DFT results

Q: What does r²SCAN+rVV10 give for the etch step *AlF + *F → AlF2(g) (the Al is an adatom, and takes F from the terrace) on RuAl(110) with 9.0 F per nm² on its terrace (1.00 nm² cell) (remark: r2SCAN+rVV10's magnetism here may be an artefact)?
A: The Al-F separation at the saddle point (bond formed in the reaction) is 2.46 Å, the Al-F interatomic distance at the saddle point, shorter of two bonds the reaction breaks is 1.77 Å, the Al-F distance at the transition state, a bond that the reaction breaks, longer of two is 2.91 Å, the r(Ru-F) at the TS, bond broken is 2.55 Å and the lower bound on the imaginary-mode wavenumber of the transition state is 181 cm⁻¹.

Task: estimate the r²SCAN+rVV10 result for the etch step *Al + *OH + HF(g) + H2O(g) → *Al-F + H2O(g) + H2O(g) (HF turning OH into H2O, with H2O as the proton's relay) on amorphous Al<sub>2</sub>O<sub>3</sub> surface with 7.2 OH nm⁻² (simulation cell with a 1.11 nm² cross-section parallel to the surface) (remark: one patch of a glass that a learned potential made; the surface is metastable, as it has a lower form).
Answer: Al-F separation at the saddle point (bond formed in the reaction) 2.63 Å, O-H distance at the transition state (a bond that the reaction forms, shorter of two) 1.44 Å, O-H distance at the transition state (a bond that the reaction forms, longer of two) 2.01 Å, r(F-H) at the TS, bond broken 1.01 Å, r(O-H) at the TS, bond broken 0.97 Å and r(O-Al) at the TS, bond broken 1.76 Å